| compound | symmetry | case | method | remark | Eb to the dislocation (Eb > 0 attractive), EF at midgap, q_core = 0, q_bulk = -1 [eV] |
|---|---|---|---|---|---|
| SiC | P63mc | Fe on Si's site at the Si core of the basal 90° Shockley partial, 4H polytype, Burgers vector 1/3⟨1-100⟩, line along ⟨11-20⟩, glide plane (0001), core structure: glide set, with the double-period reconstruction, one defect per 12.3 Å of line | dielectric-dependent r²SCAN hybrid on r²SCAN geometries | the same calculation in r2SCAN missed its lab check in Si | 1.31 |